OH-terminated amorphous SiO₂ (4.1 OH nm⁻²), bis(cyclopentadienyl)ruthenium adsorbed on a full inhibitor layer of bis(dimethylamino)dimethylsilane (bound by SiMe2(NMe2)2 + H* → SiC4H12N* + C2H7N; 2.1 per nm²), less one molecule per cell,, surface cell area 1.45 nm², p = 10 Pa by transition-state theory on r2SCAN+rVV10 (remark: not checked against measurements; one patch of a glass that a learned potential made; the reference layer relaxed to a lower form; the slab has a lower form; with estimated vibrations) → log10(θ) at adsorption-desorption equilibrium for the intact molecule, 250 °C, reactions ignored -6.5
clean ruthenium (0001) surface, tetrakis(dimethylamido)hafnium adsorbed on a full inhibitor layer of C6H6 (bound by C6H6 → C6H6*; 2.5 per nm²), surface cell area 1.57 nm², p = 10 Pa by transition-state theory on optB88-vdW//r2SCAN+rVV10 (remark: not checked against measurements; with estimated vibrations) → log10(θ) at adsorption-desorption equilibrium for the intact molecule, 250 °C, reactions ignored -7.0
clean tungsten (110) surface, bis(tert-butylimido)bis(dimethylamido)molybdenum adsorbed on a full inhibitor layer of bis(dimethylamino)dimethylsilane (bound by SiMe2(NMe2)2 → SiC4H12N* + C2H6N*; 1.3 per nm²), less one molecule per cell,, surface cell area 1.48 nm², p = 10 Pa by transition-state theory on optB88-vdW//r2SCAN+rVV10 (remark: not checked against measurements; with estimated vibrations) → log10(θ) at adsorption-desorption equilibrium for the intact molecule, 250 °C, reactions ignored -4.7
β-Si₃N₄(0001) slab carrying 6.0 OH and 6.0 NH surface groups per nm², 3-hexyne adsorbed, surface cell area 1.50 nm², p = 10 Pa by transition-state theory on HSE06-D3(BJ)//r2SCAN+rVV10 (remark: not checked against measurements; the slab has a lower form) → log10(θ) at adsorption-desorption equilibrium for the intact molecule, 250 °C, reactions ignored -7.1